First-principles data

HSE06 predicts that a Re-for-Ga substitution in Ga7AlAs8 (gallium aluminum arsenide) [No. 216] (ordered alloy, Wyckoff position 4a, coordinated by 4 As at an average distance of 2.46 Å) has a highest stable defect charge state of 1 e and a lowest stable charge state of 0.00 e.
r2SCAN gives a Be–Mg defect pair (Be_{Si}–Mg_{Si}) in 4H-SiC (at two h-type Si lattice sites, spin moment 1 μB in the -1 charge state and 0 μB in the -2 charge state, the -2 state being metastable rather than the lowest-energy form) (remark: the spin is unsure; this method missed its lab check) a trap level Et − Ev (2-/-) of 0.85 eV and a trap depth Ec − Et (2-/-) of 1.76 eV.
DD-PBE0 on HSE06 geometries predicts that a Be–Sn defect pair (Be_{Ga}–Sn_{Ga}) in monoclinic Ga2O3 (charge +1, spin 1/2, on the Ga site with 4 O at a mean 1.84 Å and the Ga site with 6 O at a mean 2.00 Å, about Cs symmetry, nucleus: Ga with 6 O at 1.94 to 2.09 Å, 4.18 Å from the atom with the most spin, mean of 2 alike) has a ⁶⁹Ga quadrupolar coupling constant CQ of 9.87 MHz and a net spin within the atom's Voronoi cell of 0.000 electrons.
PBE0-D3(BJ) on r2SCAN+rVV10 geometries gives one He atom in a-GeO2 (most favorable site in one cell, center to nearest glass atom 3.09 Å before insertion, shortest contact after insertion 3.08 Å for He–O) (remark: not checked against measurements; a learned potential made the glass) an incorporation energy E_inc (free-gas reference, negative means bound) of -0.04 eV.
RPBE//rev-vdW-DF2 predicts that HCl* on CsCl-structured RuSi(110), Ru/Si-terminated, precovered with 7.2 Cl nm⁻² (slab area 0.97 × 10⁻¹⁴ cm² per cell) (remark: the same calculation in rev-vdW-DF2 missed its lab check on clean surfaces; an adsorbed state may be short-lived; it binds differently on the clean surface) has a weakening of adsorption relative to the clean surface (positive if weaker) of -0.03 eV.
RPBE on r2SCAN+rVV10 geometries gives a polar Pca2_1 HfO2(001) slab between the (110) faces of two molybdenum electrodes shorted together (8 cation planes thick, bcc Mo strained to fit the film, abrupt single-domain model, polarization counted from cubic fluorite, with 1/2 N added for each outermost cation at its top interface, at the top electrode) (remark: the same calculation in r2SCAN+rVV10 missed its lab check; includes any change in the interface's bonding) a change in the interfacial barrier EC − EF on ferroelectric switching (P away from minus toward the electrode) of 0.07 eV.
r2SCAN+rVV10//rev-vdW-DF2 predicts that HCHO adsorbed on Mo(110) with a precoverage of 2.9 (CH3)3CN nm⁻² (slab area 1.75 × 10⁻¹⁴ cm² per cell) (remark: the same calculation in rev-vdW-DF2 missed its lab check on clean surfaces; the clean surface's cell may differ in width) has a weakening of adsorption relative to the clean surface (positive if weaker) of 0.28 eV.
LAK on r2SCAN geometries gives an O atom (of a hydroxyl; neighbours In at 2.16 Å (which has 6 O), In at 2.17 Å (5 O), In at 2.33 Å (5 O); H at 0.990 Å; 0.99 Å from the defect) at interstitial H (charge +1; as a hydroxyl; nearest metals In at 2.6 Å, In at 2.6 Å, In at 2.7 Å, Zn at 2.8 Å and Zn at 2.9 Å) in amorphous indium-zinc oxide (2:1 In:Zn) (remark: such values missed their lab check; a learned potential made the glass) a ¹⁷O NMR quadrupolar coupling parameter C_Q of -5.59 MHz and an EFG asymmetry parameter η of 0.31.